Calculated properties

Calculations on a copper-on-zinc substitution neighboring a sulfur-on-oxygen substitution (Cu_Zn–S_O) in wurtzite ZnO (charge +2, spin 1/2, about C1 symmetry, nucleus: Cu with 2 O at 1.82 Å, 1 S at 2.18 Å and 2 Zn at 2.59 to 2.72 Å, part of the defect and with the most spin) with HSE06 (remark: transition-metal guests' couplings missed their lab check; much of the isotropic part may be the PAW potential's error; the orbital term is left out, and may be large) yield a smallest-magnitude principal value of the ⁶³Cu hyperfine tensor of 39.7 MHz, an intermediate-magnitude principal value of the ⁶³Cu hyperfine tensor of 191 MHz, a principal copper-63 hyperfine component of greatest magnitude of -518 MHz and an A_iso^core(⁶³Cu) of -160 MHz.